DFT results

With HSE06 ΔSCF on r²SCAN geometries, we obtain for a Zn atom (neighbours O at 1.92, 2.13 and 2.14 Å; H at 1.64 Å; nearest metal In at 2.95 Å; 1.64 Å from the defect) at an O vacancy holding one H (charge +1; as H on metal; the missing O was bonded to 1 In, 1 Ga and 2 Zn; nearest metals Zn at 1.8 Å, In at 2.2 Å, Zn at 2.3 Å, Zn at 3.0 Å and Ga at 3.1 Å) in amorphous InGaZnO4 (cooled at 3 K/ps) (remark: not checked against measurements; a learned potential made the glass; without the cell's charged background, about 0.2 eV higher per unit of positive charge) a Zn 2p BE shift vs. mean Zn BE of the defect-free film of 0.28 eV.